DFT results

According to ωB97M-V/SMD//B3LYP-D4, the second transition state in the aqueous cleavage of the Si-Si bond of Si(SiH3)(PH2)(OH)-SiH3 (a cluster model of silicon with phosphorus) by F⁻ (3 further explicit waters, etchant at 1 mol/L, associative path; at this point: Si-Si breaks) has a Si-Si WBO (bond to leaving group) of 0.10, an IAO partial charge of the central Si of 1.21 e and an IAO charge on the leaving Si of -0.28 e.
At the ωB97M-V/SMD//B3LYP-D4 level, the second transition state in the aqueous cleavage of the Si-Si bond of SiH2(OH)-Si(OH)3 (a cluster model of silicon) by OH⁻ (3 further explicit waters, etchant at 1 mol/L, associative path; at this point: Si-Si breaks) shows a Si-Si WBO (bond to leaving group) of 0.37, an IAO partial charge of the central Si of 1.24 e and an IAO charge on the leaving Si of 0.99 e.
At the ωB97M-V/SMD//B3LYP-D4 level, the first intermediate in the aqueous cleavage of the Si-Si bond of Si(OH)3-SiH3 (a cluster model of silicon) by water (3 further explicit waters, in pure water, associative path; at this point: adduct) shows a Si-Si WBO (bond to leaving group) of 0.89, an IAO partial charge of the central Si of 1.52 e and an IAO charge on the leaving Si of 0.29 e.
At the ωB97M-V/SMD//B3LYP-D4 level, the first transition state in the aqueous cleavage of the Si-Si bond of SiH2(OH)-SiH2OH (a cluster model of silicon) by OH⁻ (3 further explicit waters, etchant at 1 mol/L, associative path; at this point: Si-O forms and H transfer) shows a Si-Si WBO (bond to leaving group) of 0.93, an IAO partial charge of the central Si of 0.80 e, an IAO charge on the leaving Si of 0.82 e and a Wiberg bond index of the forming Si–O bond of 0.15.
At the ωB97M-V/SMD//B3LYP-D4 level, the intermediate in the aqueous cleavage of the Si-Si bond of Si(SiH3)F2-SiH3 (a cluster model of silicon) by HCl (3 further explicit waters, etchant at 1 mol/L, its parts already together, associative path; at this point: adduct) shows a Si-Si WBO (bond to leaving group) of 0.94, an IAO partial charge of the central Si of 1.07 e, an IAO charge on the leaving Si of 0.35 e and a Wiberg bond order (WBO) of the new silicon–chlorine bond of 0.25.
At the ωB97M-V/SMD//B3LYP-D4 level, the first transition state in the aqueous cleavage of the Si-Si bond of SiH-Si at a corner of a ten-atom cage cut from silicon and capped with H, as on a (111) face (a cluster model of silicon) by OH⁻ (3 further explicit waters, etchant at 1 mol/L, direct path with no adduct; at this point: Si-O forms, Si-Si breaks and H transfer) shows a Si-Si WBO (bond to leaving group) of 0.81, an IAO partial charge of the central Si of 0.27 e, an IAO charge on the leaving Si of 0.08 e and a Wiberg bond index of the forming Si–O bond of 0.22.
According to ωB97M-V/SMD//B3LYP-D4, the first intermediate in the aqueous cleavage of the Si-Si bond of Si(SiH3)(PH2)(OH)-SiH3 (a cluster model of silicon with phosphorus) by OH⁻ (3 further explicit waters, etchant at 1 mol/L, associative path; at this point: adduct) has a Si-Si WBO (bond to leaving group) of 0.92, an IAO partial charge of the central Si of 0.88 e and an IAO charge on the leaving Si of 0.30 e.
At the ωB97M-V/SMD//B3LYP-D4 level, the first intermediate in the aqueous cleavage of the Si-Si bond of SiH2(OH)-SiH2PH2 (a cluster model of phosphorus-doped silicon) by OH⁻ (3 further explicit waters, etchant at 1 mol/L, associative path; at this point: adduct) shows a Si-Si WBO (bond to leaving group) of 0.89, an IAO partial charge of the central Si of 0.90 e and an IAO charge on the leaving Si of 0.27 e.
At the ωB97M-V/SMD//B3LYP-D4 level, the second transition state in the aqueous oxidation of the Si-Si bond of SiH2(OH)-Si(SiH3)2GeH3 (a cluster model of SiGe) by peracetic acid (3 further explicit waters, etchant at 1 mol/L, multistep oxidation; at this point: Si-O forms, Si-Si breaks and O-O breaks) shows a Si-Si WBO (bond to leaving group) of 0.74, an IAO partial charge of the central Si of 1.02 e and an IAO charge on the leaving Si of -0.18 e.
At the ωB97M-V/SMD//B3LYP-D4 level, the first transition state in the aqueous oxidation of the Si-Si bond of Si(SiH3)F2-SiH3 (a cluster model of silicon) by H2O2 (3 further explicit waters, etchant at 1 mol/L, multistep oxidation; at this point: Si-O forms and H transfer) shows a Si-Si WBO (bond to leaving group) of 0.91, an IAO partial charge of the central Si of 1.15 e, an IAO charge on the leaving Si of 0.32 e and a Wiberg bond index of the forming Si–O bond of 0.42.
According to ωB97M-V/SMD//B3LYP-D4, the intermediate in the aqueous cleavage of the Si-Si bond of Si(SiH3)2(OH)-SiH3 (a cluster model of silicon) by HF2⁻ with NH4⁺ (3 further explicit waters, etchant at 1 mol/L, its parts already together, associative path; at this point: adduct) has a Si-Si WBO (bond to leaving group) of 0.97, an IAO partial charge of the central Si of 0.51 e, an IAO charge on the leaving Si of 0.39 e and a Wiberg bond order (WBO) of the new silicon–fluorine bond of 0.25.
At the ωB97M-V/SMD//B3LYP-D4 level, the intermediate in the aqueous cleavage of the Si-Si bond of SiH(SiH3)2-SiH3 (a cluster model of silicon) by H2F3⁻ (3 further explicit waters, etchant at 1 mol/L, associative path; at this point: adduct) shows a Si-Si WBO (bond to leaving group) of 0.82, an IAO partial charge of the central Si of 0.32 e, an IAO charge on the leaving Si of 0.19 e and a Wiberg bond order (WBO) of the new silicon–fluorine bond of 0.24.
At the ωB97M-V/SMD//B3LYP-D4 level, the intermediate in the aqueous oxidation of the Si-Si bond of Si(SiH3)2(OH)-SiH3 (a cluster model of silicon) by H2O2 (1 further explicit water, etchant at 1 mol/L, multistep oxidation; at this point: adduct) shows a Si-Si WBO (bond to leaving group) of 0.89, an IAO partial charge of the central Si of 0.67 e and an IAO charge on the leaving Si of 0.33 e.
According to ωB97M-V/SMD//B3LYP-D4, the second intermediate in the aqueous cleavage of the Si-Si bond of SiH-Si at a corner of a ten-atom cage cut from silicon and capped with H, as on a (111) face (a cluster model of silicon) by F⁻ (3 further explicit waters, etchant at 1 mol/L, associative path; at this point: with the bond broken and a new group on the center) has a Si-Si WBO (bond to leaving group) of 0.05, an IAO partial charge of the central Si of 0.71 e, an IAO charge on the leaving Si of -0.26 e and a Wiberg bond order (WBO) of the new silicon–fluorine bond of 0.55.
According to ωB97M-V/SMD//B3LYP-D4, the first transition state in the aqueous cleavage of the Si-Si bond of SiH3-SiH3 (a cluster model of silicon) by water (3 further explicit waters, in pure water, direct path with no adduct; at this point: Si-O forms, Si-Si breaks and 2 H transfers) has a Si-Si WBO (bond to leaving group) of 0.41, an IAO partial charge of the central Si of 0.85 e, an IAO charge on the leaving Si of -0.13 e and a Wiberg bond index of the forming Si–O bond of 0.56.
According to ωB97M-V/SMD//B3LYP-D4, the intermediate in the aqueous cleavage of the Si-Si bond of Si(OH)3-SiH3 (a cluster model of silicon) by H2F3⁻ (3 further explicit waters, etchant at 1 mol/L, associative path; at this point: adduct) has a Si-Si WBO (bond to leaving group) of 0.86, an IAO partial charge of the central Si of 1.56 e, an IAO charge on the leaving Si of 0.25 e and a Wiberg bond order (WBO) of the new silicon–fluorine bond of 0.45.
According to ωB97M-V/SMD//B3LYP-D4, the second transition state in the aqueous oxidation of the Si-Si bond of Si(OH)3-SiH2BH3⁻ (a cluster model of boron-doped silicon) by H2O2 (3 further explicit waters, etchant at 1 mol/L, multistep oxidation; at this point: Si-O forms, Si-Si breaks, O-O breaks and 2 H transfers) has a Si-Si WBO (bond to leaving group) of 0.71, an IAO partial charge of the central Si of 1.55 e and an IAO charge on the leaving Si of 0.26 e.
At the ωB97M-V/SMD//B3LYP-D4 level, the first transition state in the aqueous oxidation of the Si-Si bond of SiF-Si at a corner of a ten-atom cage cut from silicon and capped with H, as on a (111) face (a cluster model of silicon) by H2O2 (3 further explicit waters, etchant at 1 mol/L, multistep oxidation; at this point: Si-O forms and H transfer) shows a Si-Si WBO (bond to leaving group) of 0.93, an IAO partial charge of the central Si of 0.74 e, an IAO charge on the leaving Si of 0.18 e and a Wiberg bond index of the forming Si–O bond of 0.32.
According to ωB97M-V/SMD//B3LYP-D4, the first intermediate in the aqueous cleavage of the Si-Si bond of Si(SiH3)2(OH)-SiH3 (a cluster model of silicon) by water (4 further explicit waters, in pure water, associative path; at this point: adduct) has a Si-Si WBO (bond to leaving group) of 0.92, an IAO partial charge of the central Si of 0.74 e and an IAO charge on the leaving Si of 0.30 e.
At the ωB97M-V/SMD//B3LYP-D4 level, the first transition state in the aqueous cleavage of the Si-Si bond of Si(BH3⁻)(SiH3)(OH)-SiH3 (a cluster model of silicon with boron) by water (3 further explicit waters, in pure water, direct path with no adduct; at this point: Si-O forms and Si-Si breaks) shows a Si-Si WBO (bond to leaving group) of 0.19, an IAO partial charge of the central Si of 1.06 e, an IAO charge on the leaving Si of -0.26 e and a Wiberg bond index of the forming Si–O bond of 0.52.
According to ωB97M-V/SMD//B3LYP-D4, the first transition state in the aqueous oxidation of the Si-Si bond of Si(OH)3-SiH3 (a cluster model of silicon) by H2O2 with HCl (3 further explicit waters, etchant at 1 mol/L, its parts already together, multistep oxidation; at this point: Si-O forms) has a Si-Si WBO (bond to leaving group) of 0.91, an IAO partial charge of the central Si of 1.50 e, an IAO charge on the leaving Si of 0.32 e and a Wiberg bond index of the forming Si–O bond of 0.22.
According to ωB97M-V/SMD//B3LYP-D4, the intermediate in the aqueous cleavage of the Si-Si bond of Si(OSiH3)2(SiH3)-SiH3 (a cluster model of silicon under its native oxide) by HF (3 further explicit waters, etchant at 1 mol/L, associative path; at this point: adduct) has a Si-Si WBO (bond to leaving group) of 0.91, an IAO partial charge of the central Si of 1.12 e, an IAO charge on the leaving Si of 0.31 e and a Wiberg bond order (WBO) of the new silicon–fluorine bond of 0.41.
At the ωB97M-V/SMD//B3LYP-D4 level, the first transition state in the aqueous cleavage of the Si-Si bond of Si(OSiH3)(SiH3)2-SiH3 (a cluster model of silicon under its native oxide) by water (3 further explicit waters, in pure water, associative path; at this point: Si-O forms and 2 H transfers) shows a Si-Si WBO (bond to leaving group) of 0.95, an IAO partial charge of the central Si of 0.55 e, an IAO charge on the leaving Si of 0.35 e and a Wiberg bond index of the forming Si–O bond of 0.35.
According to ωB97M-V/SMD//B3LYP-D4, the intermediate in the aqueous oxidation of the Si-Si bond of Si(SiH3)2(OH)-SiH3 (a cluster model of silicon) by peracetic acid with HF (3 further explicit waters, etchant at 1 mol/L, its parts already together, multistep oxidation; at this point: adduct) has a Si-Si WBO (bond to leaving group) of 0.89, an IAO partial charge of the central Si of 0.71 e and an IAO charge on the leaving Si of 0.32 e.